PtSc2S4 (space group C2/c); r2SCAN+rVV10; net spin moment 0.00 μB per atom
bismuth nickel sulfide Bi₂Ni₂S₅ (space group P1̄, no. 2); r2SCAN+rVV10; net spin moment 0.00 μB per atom
CdAlGeAs₃ (space group P222₁, no. 17); r2SCAN+rVV10; net spin moment 0.00 μB per atom
manganese metasilicate (space group R3̄, no. 148); r2SCAN+U; net spin moment 0.00 μB per atom
indium gallium nitride InGaN₂ (space group Pna2₁, no. 33); r2SCAN meta-GGA; net spin moment 0.00 μB per atom
V3W2B4C3 (space group P-6m2); r2SCAN meta-GGA; net spin moment 0.00 μB per atom
CaCoCrVSe₆ (space group P1, no. 1); r2SCAN meta-GGA (remark: the magnetic order is undecided); net spin moment 0.50 μB per atom
MnCo20Al2B7 (space group Fm-3m); r2SCAN meta-GGA; net spin moment 0.91 μB per atom
Ir3O5 (space group P21/c); r2SCAN meta-GGA; net spin moment 0.00 μB per atom
scandium tantalum germanide ScTa₆Ge (space group Pmmn, no. 59); r2SCAN meta-GGA; net spin moment 0.00 μB per atom
scandium zirconium fluoride ScZrF₇ (space group P2₁, no. 4); r2SCAN+rVV10; net spin moment 0.00 μB per atom
zinc cobalt tantalum nitride Zn₃CoTaN₄ (space group Pnma, no. 62); r2SCAN meta-GGA; net spin moment 0.00 μB per atom
WOs9 (space group P63/mmc); r2SCAN meta-GGA; net spin moment 0.00 μB per atom
barium chromium nitride Ba₂CrN₃ (space group P1̄, no. 2); r2SCAN meta-GGA; net spin moment 0.00 μB per atom
TiGa₂Sn₂ intermetallic (space group Pmmn, no. 59); r2SCAN meta-GGA; net spin moment 0.00 μB per atom
ZnCrTiSe₃S (space group Cmcm, no. 63); r2SCAN+rVV10; net spin moment 0.50 μB per atom